First-principles data

compound & symmetry & case & theory & density of states within about 0.4 eV of the Fermi energy [states/eV per atom] & spin polarisation near the Fermi level [%] & net spin magnetisation per cell [Bohr magnetons] & maximum site-projected spin moment [Bohr magnetons] \\
\hline
Fe$_{3}$Sn$_{4}$ & C2/m & neutral Sn vacancy (V$_{Sn}$) (site 1 of 2), 28-atom cell & HISS & 0.279 & 0.45 & 0.274 & 3.081 \\